Calculated properties

r2SCAN meta-GGA gives a freestanding 1.43-nm-thick (0001)-oriented thin film of hexagonal MoP in No. 187 (9 atomic layers, symmetric Mo termination) a density of states at the Fermi level of 0.503 states/(eV atom).

PBEsol on rescaled r²SCAN geometries gives a freestanding 1.19-nm-thick (101)-oriented thin film of tetragonal WSi₂ in No. 139 (12-atomic-layer slab, Si-terminated on both sides, unrelaxed spacing of 0.99 Å to the subsurface W layer) a density of states at the Fermi level of 0.461 states/(eV atom).

DFT (PBEsol) gives Cu lattice sites left vacant at random in tetragonal CuAl₂ in No. 140 (2.9 defects per 100 lattice sites, i.e. 9% of the Cu sublattice) a density of states at the Fermi level of 0.35 states/(eV atom).

RPBE on rescaled r²SCAN geometries predicts that a freestanding 0.63-nm-thick (110)-oriented thin film of cubic RuAl in No. 221 (number of atomic layers N = 3) has a density of states at the Fermi level of 0.961 states/(eV atom).

DFT (PBEsol) gives randomly distributed C interstitials in cubic Cu in No. 225 (concentration of 2.9 per 100 host sites) a density of states at the Fermi level of 0.31 states/(eV atom).

DFT (PBEsol) predicts that non-crystalline Rh₈₀O₂₀ (structure obtained by quenching the liquid) (remark: a learned potential made the glass) has a density of states at the Fermi level of 1.3 states/(eV atom).

LDA on PBEsol geometries gives randomly distributed H interstitials in cubic Al₃Sc in No. 221 (12.0 defects per 100 lattice sites, starting position selected by DFT screening) (remark: the interstitials may not be on their most stable site) a density of states at the Fermi level of 0.32 states/(eV atom).

PBEsol on rescaled r²SCAN geometries predicts that a freestanding 1.71-nm-thick (0001)-oriented thin film of hexagonal Ru in No. 194 (8-atomic-layer slab, ordered N adsorption on the top side at a coverage of 7.9 × 10¹⁴ atoms/cm²) has a density of states at the Fermi energy per conductor atom of 0.917 states/(eV atom).

r2SCAN meta-GGA gives a freestanding 1.76-nm-thick (111)-oriented thin film of cubic Rh in No. 225 (8-atomic-layer slab, ordered H adsorption on the top side at a coverage of 8 × 10¹⁴ atoms/cm²) (remark: magnetic here, unlike the bulk, perhaps spuriously; functionals differ widely on its moments) a density of states at the Fermi energy per conductor atom of 1.38 states/(eV atom).

RPBE on rescaled r²SCAN geometries gives a freestanding 0.71-nm-thick (101̄0)-oriented thin film of hexagonal Os in No. 194 (6 atomic layers thick, outermost Os layer on each side 0.79 Å from the subsurface layer before relaxation) (remark: functionals differ widely on its moments) a density of states at the Fermi level of 1.45 states/(eV atom).

r²SCAN on PBEsol geometries predicts that randomly distributed O interstitials in cubic RuSi in No. 221 (concentration of 2.8 per 100 host sites) has a density of states at the Fermi level of 0.16 states/(eV atom).

DFT (PBEsol) gives antisite disorder in Ti3Al in P63/mmc (long-range order parameter 0.75, where 1 is ordered and 0 random) a density of states at the Fermi level of 0.77 states/(eV atom) and an energy per atom relative to the perfect crystal of 0.046 eV per atom.

DFT (PBEsol) gives randomly placed Y atoms on Al sites in YAl in Cmcm (6.2 per 100 lattice sites, or 12% of the Al sites) (remark: even the perfect host changes shape in PBEsol, so it may not keep this structure; a cell changed shape, which a film might not allow) a density of states at the Fermi level of 1.1 states/(eV atom).

PBEsol on rescaled r²SCAN geometries gives an isolated [21̄1̄0] nanowire with a diameter of 0.61 nm, made of hexagonal TaN in No. 187 (8 atoms per unit cell, composition Ta₄N₄) a density of states at the Fermi level of 0.438 states/(eV atom).

r²SCAN on PBEsol geometries gives non-crystalline ZrN (structure obtained by quenching the liquid) (remark: a learned potential made the glass) a density of states at the Fermi level of 0.34 states/(eV atom) and an energy above the Fm-3m crystal of 0.483 eV/atom.

r²SCAN on PBEsol geometries gives a random distribution of Ta on the Si sublattice of tetragonal Ta₂Si in No. 140 (6.2 defects per 100 lattice sites, i.e. 19% of the Si sublattice) (remark: many defects may have changed form on relaxing) a density of states at the Fermi level of 0.63 states/(eV atom).

DFT (PBEsol) predicts that a freestanding 0.42-nm-thick (100)-oriented thin film of cubic CoAl in No. 221 (3 atomic layers, symmetric Al termination) has a density of states at the Fermi level of 0.562 states/(eV atom).

RPBE on rescaled r²SCAN geometries predicts that a freestanding 0.59-nm-thick (101)-oriented thin film of tetragonal MoSi₂ in No. 139 (atomic layers: 6, termination: Si on Mo (both surfaces), as-cut outer layer spacing: 0.99 Å, adsorbate: F (ordered, top surface), coverage: 7.4 atoms/nm²) has a density of states at the Fermi energy per conductor atom of 0.341 states/(eV atom).

LDA on PBEsol geometries predicts that a random distribution of N on the C sublattice of cubic TiC in No. 225 (5.8 defects per 100 lattice sites, i.e. 12% of the C sublattice) has a density of states at the Fermi level of 0.20 states/(eV atom).

PBEsol on rescaled r²SCAN geometries predicts that a freestanding 1.94-nm-thick (100)-oriented thin film of cubic RhAl in No. 221 (13 atomic layers, symmetric Al termination) has a density of states at the Fermi level of 0.560 states/(eV atom).

PBEsol on rescaled r²SCAN geometries predicts that a freestanding 0.85-nm-thick (110)-oriented thin film of cubic IrAl in No. 221 (number of atomic layers N = 4) has a density of states at the Fermi level of 0.406 states/(eV atom).

r²SCAN on PBEsol geometries gives a random distribution of O on the N sublattice of tetragonal W₂N in No. 141 (12.0 defects per 100 lattice sites, i.e. 36% of the N sublattice) a density of states at the Fermi level of 0.52 states/(eV atom).

DFT (PBEsol) predicts that a random distribution of Si on the Sc sublattice of orthorhombic ScSi in No. 63 (6.2 defects per 100 lattice sites, i.e. 12% of the Sc sublattice) (remark: many defects may have changed form on relaxing) has a density of states at the Fermi level of 0.53 states/(eV atom).

r²SCAN on rescaled PBEsol geometries gives an isolated [110] nanowire with a diameter of 0.64 nm, made of cubic Pt in No. 225 (6 atoms per unit cell) a density of states at the Fermi level of 1.25 states/(eV atom).

RPBE on rescaled r²SCAN geometries gives an isolated [100] nanowire with a diameter of 0.65 nm, made of tetragonal Al₃Ti in No. 139 (D022 structure, 8 atoms per repeat, as Al6Ti2) a density of states at the Fermi level of 0.738 states/(eV atom).

PBEsol on rescaled r²SCAN geometries predicts that an isolated [010] nanowire with a diameter of 0.57 nm, made of orthorhombic PtSi in No. 62 (6 atoms per unit cell, composition Pt₃Si₃) (remark: run without spin, though it may be magnetic) has a density of states at the Fermi level of 0.974 states/(eV atom).

RPBE on rescaled r²SCAN geometries predicts that a freestanding 1.84-nm-thick (010)-oriented thin film of orthorhombic NiSi in No. 62 (11-atomic-layer slab, ordered N adsorption on the top side at a coverage of 3.5 × 10¹⁴ atoms/cm²) has a density of states at the Fermi energy per conductor atom of 0.326 states/(eV atom).

DFT (PBEsol) predicts that non-crystalline Zr₂Si (structure obtained by quenching the liquid) (remark: a learned potential made the glass) has a density of states at the Fermi level of 0.81 states/(eV atom) and an energy above the I4/mcm crystal of 0.284 eV/atom.

DFT (PBEsol) gives antisite disorder in OsAl in Pm-3m (long-range order parameter 0.75, where 1 is ordered and 0 random) (remark: run without spin, though such a defect may be magnetic) a density of states at the Fermi level of 0.57 states/(eV atom) and an energy per atom relative to the perfect crystal of 0.109 eV per atom.

r²SCAN on PBEsol geometries gives randomly distributed N interstitials in cubic CoSi in No. 198 (concentration of 12.0 per 100 host sites) (remark: run without spin, though such a defect may be magnetic; not fully relaxed) a density of states at the Fermi level of 0.37 states/(eV atom).

DFT (PBEsol) predicts that randomly placed Al atoms on Mo sites in Mo in Im-3m (12.0 per 100 lattice sites) has a density of states at the Fermi level of 0.59 states/(eV atom).

LDA on PBEsol geometries gives Ta lattice sites left vacant at random in cubic TaC in No. 225 (12.0 defects per 100 lattice sites, i.e. 24% of the Ta sublattice) (remark: some light atoms bonded to each other) a density of states at the Fermi level of 0.31 states/(eV atom).